First-principles data

compound  symmetry  system  functional  lattice thermal conductivity (a) [W/(m K)]  lattice thermal conductivity (b) [W/(m K)]  lattice thermal conductivity (c) [W/(m K)]
wolframite-type NiMoO4  P2/c  at 300 K  r²SCAN+U  7.7  6.1  12
BaCuScTe2Se  Cmcm, No. 63  at 300 K  r²SCAN+rVV10  3.1  1.7  2.5